HSE06@PBE run on hexagonal yttrium(III) oxide (P3̄m1, trigonal), (0001) surface plane, 5.9 Å thick film finished: theoretical Eg = 5.5 eV; vs experiment: bulk Y2O3 (Ia-3): band gap 5.6 eV (approximate value)
PBEsol run on Al₂NiNb (I4̄m2, tetragonal), (100) surface plane, 7.6 Å thick film finished: theoretical Eg = 0.0 eV
HSE06@PBE run on hexagonal zinc(II) selenide, (101̄0) surface plane, 7.0 Å thick film finished: theoretical Eg = 2.8 eV; vs experiment: bulk ZnSe (wurtzite, P63mc): band gap 2.8 eV (0 K, direct)
AM05 run on layered α-lithium metaaluminate, (112̄0) surface plane, 14.0 Å thick film (remark: doubtful) finished: theoretical Eg = 2.9 eV
PBE run on 1T-hafnium(IV) selenide (P3̄m1, trigonal) finished: theoretical Eg = 0.3 eV; vs experiment: band gap 1.13 eV (CdI2 type, indirect, optical absorption)
LDA run on γ-tin(II) fluoride, (001) surface plane, 10.2 Å thick film finished: theoretical Eg = 2.8 eV
GW (G0W0 from PBE) run on Si₃Ge₅ (P4̄3m, cubic) finished: theoretical Eg = 0.9 eV
PBE run on Co2Pd, (001) film, about 12 Å thick ({110} on the underlying cubic axes), with Ni for the outermost Co finished: theoretical Eg = 0.0 eV